Calculations on Ba<sub>2</sub>Ag<sub>2</sub>AsP (P-6m2, No. 187) with hybrid DFT (HSE06) yield a volume per atom of 27.1 Å³/atom. Calculations on ordered Ba<sub>0.25</sub>Ca<sub>0.75</sub>S (Cmmm, No. 65) with PET-OMAD-S+D3(BJ) (machine-learned potential) yield a volume per atom of 23.8 Å³/atom. Calculations on Pb<sub>4</sub>Cd<sub>2</sub>S<sub>3</sub>Se<sub>3</sub> (C2/m, No. 12) with PET-OMat-S (machine-learned potential) yield a volume per atom of 26.4 Å³/atom. Calculations on InGaAl2P4 (No. 111) with PET-OMat-S+D3(BJ) (machine-learned potential) yield a volume per atom of 21.4 Å³/atom. With DFT-PBEsol, we obtain for AgCuPS<sub>4</sub> (I-4, No. 82) (under biaxial strain of -3% in the (001) plane) a volume per atom of 20.5 Å³/atom. With DFT (r2SCAN), we obtain for Cs<sub>2</sub>PtH<sub>2</sub> (I4/mmm, No. 139) a volume per atom of 26.4 Å³/atom. With DFT (r2SCAN), we obtain for BaRhO<sub>6</sub>I (P312, No. 149) a volume per atom of 15.3 Å³/atom. With SevenNet-l3i5 (machine-learned potential), we obtain for BiAlO<sub>2</sub>S (P4mm, No. 99) a volume per atom of 15.5 Å³/atom. Calculations on K<sub>2</sub>HOCl (P2<sub>1</sub>/m, No. 11) (+1% [001] uniaxial strain) with MACE-MPA-0 (machine-learned potential) yield a volume per atom of 22.1 Å³/atom. Calculations on Mg2CdSc6In3 (C2/m) (+1.2% biaxial strain in the (100) plane) with HISS yield a volume per atom of 22.7 Å³/atom. With DFT-PBEsol, we obtain for LaZn<sub>4</sub>Si<sub>3</sub> (P4/mmm, No. 123) a volume per atom of 17.5 Å³/atom. With SevenNet-l3i5 (machine-learned potential), we obtain for CsK<sub>2</sub>Br<sub>3</sub> (Immm, No. 71) a volume per atom of 42.3 Å³/atom.